| Formula | System | Functional | Remark | Result |
|---|---|---|---|---|
| OH-terminated amorphous SiO2 (4.1 OH nm⁻²) | reaction (O)2Ta(NMe2)3* + H2O → (O)2Ta(NMe2)2(OH)* + HNMe2 (co-reactant's ligand exchange; following O-H* + Ta(NMe2)5 → O-Ta(NMe2)4* + HNMe2 and then O-H* + O-Ta(NMe2)4* → (O)2Ta(NMe2)3* + HNMe2; the grafted Ta is bonded to two O of the surface), cell area 1.45 nm² | transition-state theory on RPBE//r²SCAN+rVV10 | r2SCAN+rVV10 missed its lab check on barriers; a higher saddle may lie on the way; one patch of a glass that a learned potential made | log10(k/s⁻¹) from the adsorbed state at 300 °C 7.0 |
| fluorinated α-phase Al2O3(0001) with 10.2 F per square nanometre | ligand transfer F* + AlCl(CH3)2 → CH3* + AlFCl(CH3), which hands CH3 to a top Al atom (originally bonded to 2 O and 2 F; already with 2 CH3 in place of as many F), 1.37 nm² supercell | transition-state theory on rev-vdW-DF2//r²SCAN+rVV10 | r2SCAN+rVV10 missed its lab check on barriers; a lower path may exist; the barrier may be largely the molecule's release from another site; the products lie above the transition state; the starting surface has a lower form | log10(k/s⁻¹) from the adsorbed state at 150 °C -21.0; log10(k/s⁻¹) from the adsorbed state at 250 °C -14.7; log10(k/s⁻¹) from the adsorbed state at 350 °C -10.5 |
| Si(100)-2×1 fully terminated by H–Si–Si–H dimers | reaction Si-H* + Y(MeCp)3 → Si-Y(MeCp)2* + MeCpH (ligand exchange on a hydrogen-ended surface), cell area 1.18 nm² | transition-state theory on HSE06-D3(BJ)//r²SCAN+rVV10 | not checked against measurements; the products lie above the transition state | log10(k/s⁻¹) from the adsorbed state at 100 °C -1.9; log10(k/s⁻¹) from the adsorbed state at 200 °C 1.1; log10(k/s⁻¹) from the adsorbed state at 300 °C 2.9; log10(k/s⁻¹) from the adsorbed state at 400 °C 4.3 |
| amorphous Si3N4 surface terminated with 4.3 NH2 and 4.3 NH per nm² | etch step (*N)2(*NH)Si(NH2) + HF(g) + NH3(g) → (*N)(*NH)SiF(NH2) + *NH + NH3(g) (HF breaking the Si-N back bond (to *N), with NH3 as the proton's relay), Si site with initial Si-N bond lengths of 1.71, 1.71, 1.81 and 1.85 Å, cleavage of the 1.81 Å bond, 1.16 nm² surface cell | transition-state theory on rev-vdW-DF2//r²SCAN+rVV10 | r2SCAN+rVV10 missed its lab check on barriers; a lower path may exist; a proton is already shared or passed in the adsorbed state; its edge-sharing tetrahedra may be unusually reactive; one patch of a glass that a learned potential made; one site of one small amorphous model; the surface is metastable, as it has a lower form | log10(k/s⁻¹) for barrier crossing from the adsorbed state at 25 °C -22.4; log10(k/s⁻¹) for barrier crossing from the adsorbed state at 250 °C -6.9; log10(k/s⁻¹) for barrier crossing from the adsorbed state at 600 °C 1.4 |
| otherwise H-saturated Ge(001)(2×1) | reaction SnH3* + H* → SnH2* + H2(g) (elimination from an adsorbed fragment; the group's H leaves with the other site's H) at the two atoms of one dimer (Ge-SnH3 and Ge-H), 2.56 nm² supercell | transition-state theory on HSE06-D3(BJ)//r²SCAN+rVV10 with a CCSD(T) cluster correction | not checked against measurements | log10 of the rate coefficient for crossing the barrier, in s⁻¹, at 300 °C -1.8; log10 of the rate coefficient for crossing the barrier, in s⁻¹, at 400 °C 0.5; log10 of the rate coefficient for crossing the barrier, in s⁻¹, at 500 °C 2.3 |